DFT results

* SrMgPd2Zn2 (space group P-3m1): r²SCAN wavenumber of the lowest-lying optical phonon at the Brillouin zone centre (negative if imaginary) 61.65 cm-1
* Al6As5Sb (space group P3m1), +3% biaxial strain in the (0001) plane: PET-OMat-S+D3(BJ) (machine-learned potential) elastic strain energy 18.78 meV/atom, ⟨σ_∥⟩ (tension positive) 4.032 GPa
* TaFeSrBaO6 (space group F-43m): CHGNet 0.3.0 (machine-learned potential) (remark: not the ground state) bulk modulus 138 GPa
* Zn5BeO6 (space group P31m): GGA-PBEsol (remark: doubtful) static relative permittivity 9.6
* HgCuAgGeSe4 (space group I-4): r2SCAN0 theoretical direct band gap 1.176 eV
* CdGeTeO6 (space group P312): r²SCAN V/N 12.0 A^3/atom
* TiSr6O8 (space group Fm-3m): HSE theoretical band-gap energy 4.75 eV
* HgBaAsH (space group P4/nmm): PET-MAD-S 1.6 (machine-learned potential) V/N 23.2 A^3/atom
* BiZnTi (space group I4/mmm): r2SCAN+D3(BJ)+SOC electronic density of states near the Fermi level (within about 0.2 eV) 0.573 states/eV per atom
* BaSrBiAsO6 (space group R3): r²SCAN V/N 14.1 A^3/atom
* InAuPd (space group Imma), on the lattice of NiAuIn: GGA-PBEsol wavenumber of the lowest-lying optical phonon at the Brillouin zone centre (negative if imaginary) -33.18 cm-1
* Ru5Ta (space group P-62m): GGA-PBEsol V/N 14.0 A^3/atom
* BaZn2Ni (space group R3m): DFT-LDA electronic density of states near the Fermi level (within about 0.2 eV) 0.666 states/eV per atom, average electron speed at the Fermi level 4.548 10⁵ m/s
* AgRu2W (space group Ama2): HSE theoretical band-gap energy 0.00 eV
* Ni2Ce3O6 (space group I4/mmm): r²SCAN (remark: doubtful) V/N 12.9 A^3/atom
* CdSc2Ag (space group P4/mmm), on the lattice of CdY2Ag: HSE (remark: without LO-TO splitting) highest-frequency Γ mode without LO–TO splitting 161 cm-1
* MgTiN2 (space group Pmmn): GGA-PBEsol ρ 3.517 g/cm3, average distance from each atom to its closest neighbor 1.926 Å, a 3.347 Å, cell length b 3.823 Å, length of lattice vector c 7.393 Å, average Mg-site bond length (first coordination sphere) 2.045 Å
* DyNi2O6 (space group P-31m): CHGNet 0.3.0 (machine-learned potential) wavenumber of the lowest-lying optical phonon at the Brillouin zone centre (negative if imaginary) 100.2 cm-1
* CuCaTeF (space group P4/nmm): r2SCANh theoretical band-gap energy 2.80 eV
* ordered Hf0.5Zr0.25Ti0.25O2 (space group Cmm2): GGA-PBEsol bulk modulus 223 GPa
* CuAg2Nb (space group P4/mmm), on the lattice of NbRu2Cu: PBEsol+SOC (remark: doubtful: a missing or small moment may come from starting with too little spin, or none) total magnetic moment per atom 0.00 μB/atom
* InV6Sb (space group Pm-3): GGA-PBEsol theoretical band-gap energy 0.00 eV
* iridium monosilicide (IrSi) (space group P4/nmm): r2SCAN+SOC electronic density of states near the Fermi level (within about 0.2 eV) 0.598 states/eV per atom
* ScIn2AlN4 (space group C2/m): r²SCAN electron effective mass m* 0.20 m_0
* ordered Hg0.25Zn0.75Se0.75Te0.25 (space group R3m): GGA-PBEsol G_H 22.47 GPa, E_VRH 59.50 GPa, second-order elastic constant C11 89.19 GPa, second-order elastic constant C12 39.55 GPa, second-order elastic constant C13 36.46 GPa, second-order elastic constant C33 104.0 GPa
* InZnScLu (space group I4/mmm): r²SCAN V/N 21.5 A^3/atom
* TlY2RbTe4 (space group P-6m2): GGA-PBEsol bulk modulus 33 GPa
* NiMoTi2 (space group P4/mmm): rev-vdW-DF2 electronic density of states near the Fermi level (within about 0.2 eV) 0.938 states/eV per atom
* AuZn (space group R-3m), 4 + 4 superlattice: GGA-PBEsol ab-plane electron-phonon resistivity at 300 K 6.877 μΩ-cm, phonon-limited resistivity along the c axis at 300 K 11.39 μΩ-cm, electron-phonon coupling strength λ 0.486, electronic mean free path at T = 300 K 12.56 nm; vs lab value: AuZn (Pm-3m): resistivity = 7.9 μΩ cm (298 K)
* In2Rh (space group Fm-3m), on the lattice of AuIn2: GGA-PBEsol wavenumber of the lowest-lying optical phonon at the Brillouin zone centre (negative if imaginary) 113.0 cm-1, electron-phonon coupling strength λ 0.413, electronic mean free path at T = 300 K 9.256 nm
* GdHAt2 (space group P63/mmc), on the lattice of LuHAt2: HSE06+D3(BJ) theoretical band-gap energy 2.77 eV
* Ni5V (space group P-62m): PET-OMat-S (machine-learned potential) E_form -0.14 eV/atom